Compound	Symmetry	Case	Functional	Remark	Result
CuPd₂Hf	P4/mmm	-	r2SCAN	-	average DOS within approximately ±0.4 eV of the Fermi level 0.299 states/eV per atom
PdCoCaGe₂	I4̄m2	-	HSE06	doubtful: it includes the strain energy of another functional's geometry	ΔHf -0.6 eV per atom
WSc₂Ba₃O₉	P3̄m1	neutral Sc interstitial (Scᵢ), 30-atom cell, from the pure elements	PBEsol	-	formation energy E_f 3.1 eV
Ra2MgF6	I4/mmm	(100) surface, 8.2 Å film	HSE12	-	calculated energy band gap 7.8 eV
Ta₃As	I4̄	(100) slab, 12.9 Å film	r2SCAN	-	average DOS within approximately ±0.2 eV of the Fermi level 0.644 states/eV per atom
Al₄GaP₄As	Cm	(010) slab, 5.8 Å film	r2SCAN+D4	-	electron affinity 5.0 eV
Al₄Ga₃P₇	R3	neutral Al vacancy (VAl) (site 1 of 2), 28-atom cell, from the pure elements	r2SCAN	-	formation energy E_f 5.4 eV
TaHf₃N₄	Pmm2	neutral C at an interstitial site (Cᵢ), 32-atom cell	HSE06	-	average DOS within approximately ±0.4 eV of the Fermi level 0.224 states/eV per atom
Nb₁₀Se₃O	Amm2	-	HSE06+D3(BJ)	-	volume per atom 16 A^3/atom
Mn₁₂La	I4/mmm	-	r2SCAN	doubtful	average DOS within approximately ±0.4 eV of the Fermi level 0.910 states/eV per atom; near-EF spin polarization 5.72 %; maximum local spin moment 3.341 Bohr magnetons
Sn₃AuSb	P2₁/c	(010) slab, 8.9 Å film	HSEsol	-	WF 4.3 eV
Zn₂BeMgO₄	I4̄2m	(100) slab, 6.6 Å film	SevenNet-l3i5 (machine-learned potential)	-	E_surf 2.5 J/m^2
Hf3ZrTa2W2Si4	Pm	-	r2SCAN	-	volume per atom 17 A^3/atom
CoIrTiSi	F4̄3m	-	PBEsol	not the ground state	bulk modulus B0 238 GPa
Al₂Zn₃Ag₃	C2/m	(010) slab, 4.6 Å film	r2SCAN	-	E_surf 0.8 J/m^2
Al₃TiN₄	I4/mmm	-	optB88-vdW	-	average DOS within approximately ±0.2 eV of the Fermi level 0.301 states/eV per atom
Sc₅Si₂Sb	Fmmm	neutral Sc vacancy (VSc) (4-fold site), 32-atom cell	r2SCAN	-	average DOS within approximately ±0.4 eV of the Fermi level 1.008 states/eV per atom
Cu₂Ag₃Co	C2/m	-	r2SCAN	-	shortest interatomic distance d_min 2.496 Å
UCs₂I₂Br₄	I4/mmm	-	HSE06	-	total magnetic moment per atom 0.2 μ_B/atom
ZnIrScY	-	film, in (110) orientation,, about 10 Å thick, with Zr for the outermost Sc	PBEsol	-	WF 3.4 eV
CuIr	C2/m	-	LDA	doubtful: it includes the strain energy of another functional's geometry	ΔHf 0.2 eV per atom
Sn₃Pt₂RhLa₃	P6̄2m	(101̄0) slab, 6.6 Å film	r2SCAN	-	E_surf 1.2 J/m^2
BaCaO2	Pnma	(010) surface, 9.2 Å film	HSE06	-	electron affinity 0.8 eV
FrCs2NbO4	I-42m	-	PET-MAD-S 1.6 (machine-learned potential)	-	highest Γ-point phonon frequency of the simulation cell 775.1 cm^-1